Calculated properties

When F on O's site next to Ti on Hf's site in monoclinic HfO2 in P21/c is calculated with r2SCAN meta-GGA, the E_rel (lowest found at r = 3.57 Å, q = +1, zero at the nearest pair) is 0.08 eV, the E_rel (lowest found at r = 3.73 Å, q = +1, zero at the nearest pair) is 0.14 eV, the E_rel (lowest found at r = 3.92 Å, q = +1, zero at the nearest pair) is 0.15 eV, the E_rel (lowest found at r = 4.28 Å, q = +1, zero at the nearest pair) is 0.08 eV, the E_rel (lowest found at r = 4.52 Å, q = +1, zero at the nearest pair) is 0.10 eV and the E_rel (lowest found at r = 4.77 Å, q = +1, zero at the nearest pair) is 0.13 eV.

We ran r2SCAN meta-GGA on the Mg_Zr-Ge_Zr associate in monoclinic zirconium dioxide and found that its E_rel (lowest found at r = 4.56 Å, q = -2, zero at the nearest pair) is 0.19 eV.